Calculated properties

crystal, space group, system, functional, remark, a_iso(¹¹⁹Sn) [MHz], anisotropic part (A∥ − a)/2 of the ¹¹⁹Sn hyperfine interaction [MHz]
rutile SnO2, No. 136, "antimony-indium pair (Sb_Sn–In_Sn), charge +1, spin 1/2, about Cs symmetry, nucleus: Sn with 6 O at 2.04 to 2.12 Å, 4.88 Å from the atom with the most spin, mean of 2 alike", DD-PBE0 on HSE06 geometries, the isotropic part lacks core polarization, 12.4, -0.67